First-principles data

bixbyite-type Y₂O₃(111) prehydroxylated with 3.1 OH/nm² in bridge sites, after uptake of 3.1 HF/nm², 1.94 nm² cell
functional: rev-vdW-DF2//r2SCAN+rVV10
remark: a rebuilt layer, which a real surface needn't reach
change in the vacuum level from the unmodified surface, with potentials aligned deep in the slab: -0.40 eV

O_i in low-density a-InGaZnO₄ (ρ = 5.53 g/cm³), at a site where it rests at charge 0 as a peroxide ion, with O bonded to Zn at 1.96 Å, In at 2.13 Å, and O bonded to In at 2.18 Å, In at 2.24 Å, In at 2.33 Å
functional: r²SCAN
remark: a learned potential made the glass; not checked against measurements, and a related check on crystals missed; a single hole may be bound too weakly; one site in one model; includes a lasting rearrangement of the glass
defect correlation energy U_eff: -0.59 eV

siloxane-bridged α-quartz SiO₂(0001) with 4.9 HF/nm² adsorbed on the bare surface, 1.44 nm² cell
functional: HSE06//r2SCAN+rVV10
remark: a rebuilt layer, which a real surface needn't reach
HOMO level of the slab's upper half relative to vacuum: -9.57 eV
CBM of the slab's upper half vs. vacuum: -1.48 eV

the gas-phase abstraction Pt(MeCp)(CH3)3 + CH3 → Pt(MeCp)(CH2)(CH3)2 + CH4
functional: ωB97X-D3(BJ)
Hirshfeld stockholder charge on the first product's platinum atom: 0.49 e
newly formed C–H bond distance in product 2: 1.10 Å
C-H Mayer BO (bond formed, product 2): 1.00
Hirshfeld charge on C in the second product: -0.17 e

pristine Cu(111) compared to a-SiO₂ with a surface OH density of 4.1 per nm², initial uptake of Hf(NO3)4 after the inhibitor butanethiol (100 Pa; a full layer wherever it stays), precursor at 10 Pa
functional: transition-state theory on optB88-vdW//r2SCAN+rVV10 (no better than guessing on published processes)
remark: r2SCAN+rVV10 missed its lab check on sticking probabilities; first steps on ideal surfaces, not a film's selectivity; one patch of a glass that a learned potential made; the limits are for a further step that takes 1 s or no time; the slab has a lower form; this approach missed its lab check on selectivity; uptake on Cu(111) may be too high
lower estimate of log10 of the relative uptake rate, Cu(111) vs. SiO₂, at T = 150 °C: -22.9
log10(uptake rate on Cu(111) / uptake rate on SiO₂) at 150 °C, upper limit: -21.5

gas-phase electron-impact dissociative ionization e + TeHBr → TeBr⁺ + H + 2e
functional: B2GP-PLYP-D3(BJ)//ωB97X-D3(BJ)
remark: not checked against measurements
0 K thermochemical limit for the reaction: 11.08 eV

amorphous 2:1:1 indium-gallium-zinc oxide, O atom (bonded to 2 In and 2 Zn; 3.78 Å from the defect) at an O vacancy holding two H (charge 0; as two H on metals; the missing O was bonded to 2 In and 2 Zn; nearest metals Zn at 2.0 Å, In at 2.1 Å, In at 2.2 Å, Zn at 2.5 Å and Zn at 3.4 Å)
functional: r²SCAN
remark: such values missed their lab check; a learned potential made the glass
¹⁷O C_Q: -2.82 MHz
quadrupole asymmetry parameter η: 0.39

amorphous In-Ga-O with In:Ga = 1:2, In atom (neighbours O at 2.10, 2.11, 2.21, 2.23, 2.36 and 2.46 Å; nearest metal Ga at 3.15 Å; 4.54 Å from the defect) at an O vacancy (charge +1; the missing O was bonded to 1 In and 2 Ga; nearest metals Ga at 1.7 Å, In at 2.1 Å, Ga at 2.5 Å, In at 3.1 Å and Ga at 3.6 Å)
functional: LAK on r2SCAN geometries
remark: a learned potential made the glass; this form is never the stable one in HSE06
s-orbital spin population in the atom's PAW sphere: 0.001 electrons
l = 1 projected spin population in the atom's PAW augmentation sphere: 0.000 electrons
on-site d spin population (PAW sphere): 0.000 electrons

N_O defect in a-In-Ga-Zn-O with a cation ratio of In:Ga:Zn = 4:1:1, mean over 4 sites with 3 In around the replaced O
functional: HSE
remark: a learned potential made the glass; not checked against measurements, and a related check on crystals missed; a single hole may be bound too weakly
(0/+) defect level below the bottom of the conduction band: 0.53 eV
(0/+) defect level above the top of the valence band: 1.66 eV

HCN* → CH* + N* over Ru(0001) with a CH precoverage of 9.8 per nm², 1.02 nm² cell
functional: rev-vdW-DF2
TS C···N distance (bond cleavage): 1.88 Å
magnitude of the TS imaginary frequency with the slab atoms held fixed: 490 cm^-1
transition-state net Bader charge of the adsorbate: -0.96 e
zero-point energy correction to the forward activation energy: -0.05 eV

slab model of the tetragonal HfO₂ (101) surface (P42/nmc, free-standing, 5 cation layers), indexed on a 3.6 × 3.6 × 5.2 Å cell, with 1 NH3 taken up on each face per 45 Å² cell
functional: PBEsol on r2SCAN+rVV10 geometries
remark: not checked against measurements; it may have no barrier to the lower form; sensitive to the arrangement of H; only metastable
vacuum-level difference ΔE_vac between the two sides (absolute value): 0.00 eV

Ti(cyclo[CCHCHCHCH])(N(CH3)2)3 adsorbed on Si-terminated C49-TiSi2(021) (axes a < c < b)
functional: rev-vdW-DF2
remark: this method missed its lab check
energy of formation from Ti(s), CH₄(g), NH₃(g) and H₂(g): 8.04 eV

polar o-phase (Pca21) ZrO₂ (001) film with 6 layers of metal ions and vacuum on both sides, polar axis c, at -1.5% biaxial strain, with 1 × (OH⁻ added on the positive face and H⁺ added on the negative face) per 26 Å² cell
functional: r2SCAN on r2SCAN+rVV10 geometries
remark: not checked against measurements; sensitive to the arrangement of H
electron potential energy in vacuum outside the positive polar surface minus that outside the negative one: -0.48 eV

oxygen vacancy near the interface between amorphous Al₂O₃ and ZnO(11-20), 1.7 Å into the amorphous Al2O3 from interface 1, total charge +1, reaction: H in the O vacancy → the vacancy + H on a nearby anion
functional: r2SCAN + transition-state theory with a kT/h prefactor
remark: one path at one site in one model; not checked against measurements
log10(kf/s⁻¹) with zero-point energy correction at 125 °C: -14.3
log10(kf/s⁻¹) with zero-point energy correction at 400 °C: -3.0

interstitial B at the Σ11 (113)[1-10] symmetric tilt grain boundary in L12 Al3Sc, one solute atom per 1.11 nm²
functional: r²SCAN
remark: not checked against measurements
ΔW_sep per solute atom (Rice-Wang), solute at the most stable site of either fracture surface, negative for embrittlement: 0.09 eV
W_sep(segregated) − W_sep(clean), solute at the lowest-energy site on either fracture surface: 0.01 J/m^2
ΔE_seg,surf vs interstitial site in bulk Al₃Sc, most stable site on either fracture surface, negative if bound: -1.43 eV

N_O in a-Ga₂O₃, at an O site originally bonded to Ga at 1.84 Å, Ga at 1.84 Å, Ga at 1.91 Å, Fermi level at the conduction band minimum, against ½N2 and ½O2
functional: r²SCAN
remark: a learned potential made the glass; not checked against measurements, and a related check on crystals missed; a single hole may be bound too weakly; one site in one model; may include the glass's own relaxation
energy required to form the defect in charge state 0: 4.16 eV

amorphous HfAl2O5, reaction Al-O + HF → Al-F + H-O of one molecule with one Al-O bond, at one 1.8 Å bond picked for a low transition state, with the attacked Al bonded to 4 O, and the leaving O to 3 Al at angles of 120° and 131° to the bond, in the product
functional: r2SCAN+rVV10
remark: a learned potential made the glass; other bonds change too; the molecule falls apart with no barrier
internuclear distance r between the attacked aluminum and the leaving oxygen: 3.07 Å
distance between the attacked Al and the F of the molecule: 1.92 Å
distance between the attacking molecule's fluorine and the transferring hydrogen: 2.34 Å
O(leaving)–H(transferred) distance: 0.99 Å

interstitial Na in amorphous TeO₂, Fermi level at mid-gap
functional: r2SCAN+rVV10 on r2SCAN geometries
remark: not checked against measurements; a learned potential made the glass
energetically favored charge state: 1 e

3C-SiC (space group F-43m), Au on C's site, charge +3, no free-carrier scattering, 1e20 defects/cm³
functional: HSE06 (partly with r2SCAN force constants) + T-matrix and Boltzmann transport
remark: the same calculation in r2SCAN missed its lab check on dopants that give free carriers; from a small supercell, whose images affect the defect strongly
average mass-only phonon-defect scattering rate at 2 THz: 4.8 ns⁻¹
average mass-only phonon-defect scattering rate at 3 THz: 68 ns⁻¹
average mass-only phonon-defect scattering rate at 4 THz: 860 ns⁻¹
average mass-only phonon-defect scattering rate at 6 THz: 130 ns⁻¹
average mass-only phonon-defect scattering rate at 8 THz: 66 ns⁻¹
average mass-only phonon-defect scattering rate at 12 THz: 78 ns⁻¹

wurtzite GaN (space group P63mc), B on Ga's site next to interstitial N, charge +2, spin 1/2, about Cs symmetry, nucleus: Ga with 4 N at 1.93 to 1.95 Å, 4.98 Å from the atom with the most spin
functional: PBEsol on HSE06 geometries
remark: the isotropic part lacks core polarization
A_iso(⁶⁹Ga): 9.42 MHz
anisotropic part (A∥ − a_iso)/2 of the ⁶⁹Ga hyperfine interaction: 0.94 MHz

monoclinic Hf₀.₅Zr₀.₅O₂ (P21/c) with 6.25% of its metal sites occupied by Sn and 1.56% of its O sites empty, the vacancies being uncompensated, stress-free, one quasi-random Hf15Zr15Sn2O63 cell
functional: r2SCAN+rVV10
effective coordination number (ECN) of O: 3.4
mean bond length of oxygen atoms: 2.133 Å

bare Al(111), surface Al atom (bonded to 6 Al, and to Cl of the adsorbate; 0.3 Å above the adsorbate-free surface's top heavy atom) beside the adsorbed product of the step HfCl4 → HfCl3* + Cl*, coverage 0.91 per nm²
functional: RPBE ΔSCF on r2SCAN+rVV10 geometries
remark: its lab check passed, but had no case like this; the product may have lower forms
Al 2p3/2 XPS peak position on a Fermi-referenced binding-energy scale calibrated with one measured line: 73.04 eV
Al 2p3/2 binding energy shift relative to the substrate peak: 0.40 eV

interstitial H in a non-crystalline In-Ga-Zn mixed oxide (In:Ga:Zn = 1:4:1 by moles of metal), 174-atom sample no. 7, Fermi level at the conduction band minimum, against ½H2
functional: HSE
remark: a learned potential made the glass; not checked against measurements
site-minimum formation energy, charge +1: -0.66 eV
ΔEf(q = -1) at the lowest-energy site, with q = -1 limited to the hydride: 0.10 eV

InF₃(01-12), ligand transfer F* + Hacac → acac* + HF, which hands acac to a top In atom (originally bonded to 6 F), 1.17 nm² cell
functional: r2SCAN+rVV10
remark: the product has a lower form
ZPVE correction to ΔE_rxn (separated products relative to separated reactants): -0.10 eV

amorphous In-Ga-O with In:Ga = 2:1, O atom (bonded to 2 In and 1 Ga at 1.85 to 2.15 Å) (the lower in coupling of 2 such), defect-free, quenched sample 2
functional: r2SCAN with semicore states
remark: such values missed their lab check; a learned potential made the glass
¹⁷O C_Q: 4.35 MHz

F in place of one N atom 2.4 Å below the N-terminated ε-TaN(10-11) surface
functional: BEEF-vdW on rescaled rev-vdW-DF2 geometries
remark: the same calculation in rev-vdW-DF2 missed its lab check on pure metals; magnetic, but relaxed without spin; metastable, as the impurity lies over 1 eV lower away from the site
substitution energy (F taken from gaseous HF minus ½ H2, N returned to gaseous NH3 minus 3/2 H2): 3.23 eV
segregation energy relative to the equivalent site 4.8 Å below the surface (negative if this site is favored): -0.33 eV

hydroxylated α-Al2O3(0001), with 15.3 bridging OH per nm², reaction O-H* + O-SiH2(NHtBu)* → (O)2SiH2* + tBuNH2 (later ligand exchange; following O-H* + SiH2(NHtBu)2 → O-SiH2(NHtBu)* + tBuNH2; the grafted Si is bonded to one O of the surface), 1.37 nm² cell
functional: HSE06-D3(BJ)//r2SCAN+rVV10
remark: not checked against measurements; the by-product is still bonded
ΔEr to the adsorbed product state, prior to desorption: 0.53 eV

the gas-phase dissociative ionization e⁻ + SbOCl3 → SbCl3 + O⁺ + 2 e⁻
functional: PBE0-D3(BJ)//ωB97X-D3(BJ)
remark: not checked against measurements
0 K thermochemical limit for the reaction: 15.99 eV

adsorbate-free (111) surface of CoSi₂ with Si/Co/Si as its top three atomic layers, N atom (in C4H12NSi; bonded to 2 C and Si, and to Si of the surface) of reacted SiH3(NEt2) (split into C4H12NSi (on Co and Si) and H (on Co and Si)), coverage 0.91 per nm²
functional: RPBE ΔSCF on r2SCAN+rVV10 geometries
remark: its lab check passed, but had no case like this; other products may be lower
N 1s XPS peak position on a Fermi-referenced binding-energy scale calibrated with one measured line: 399.11 eV

orthorhombic (Pca2_1) Hf₀.₅Zr₀.₅O₂(001) ferroelectric capacitor with W(110) electrodes at zero bias, 8 cation planes thick, ordered alloy, bcc W strained to fit the film, abrupt single-domain model, polarization counted from cubic fluorite, with 1/2 O removed and 1/2 N added for each outermost cation at its top interface, polarized toward the top interface
functional: PBEsol on r2SCAN+rVV10 geometries
remark: the same calculation in HSE06 missed its lab check
electron Schottky barrier height with polarization pointing away from the interface: 1.27 eV
electron SBH at the interface on the head side of the polarization vector: 1.01 eV
hole barrier Φh at the interface with negative bound polarization charge: 2.78 eV
hole barrier Φh at the interface with positive bound polarization charge: 3.04 eV

bare Mo(110) slab, N atom (bonded to 2 C, and to Mo of the surface) of intact adsorbed 1,2,4-triazole, coverage 0.89 per nm²
functional: r2SCAN+rVV10
shortest N-C bond distance: 1.36 Å
longest N-C bond distance: 1.42 Å
N–Mo bond length to the surface: 2.12 Å
height h above the top non-H atom of the adsorbate-free slab: 2.2 Å

loss of O⁺ from gas-phase ReOCl⁺ leaving neutral ReCl
functional: ωB97M-V//ωB97X-D3(BJ)
remark: not checked against measurements; a ground state's spin is unsure
dissociation energy D_0: 11.08 eV